Computed values

At the r²SCAN level, a Si dangling bond (backed by two Si and one O) near the interface of SiO2 on Si0.75Ge0.25(001) strained to Si (0.7 Å into the Si0.75Ge0.25 from interface 2, total charge +1, reaction: Si-H → H in one of that atom's back bonds) (remark: one path at one site in one model; the same calculation in HSE06 missed its lab check) shows an energy of the transition state relative to the neutral passivated site alone and a hole at the valence edge of Si0.75Ge0.25 of 2.06 eV.